{"formula": "Pd5Ni(110)", "sg": "P4/mmm, No. 123", "case": "3.8 Å slab", "xc": "PBEsol", "work function [eV]": 5.23}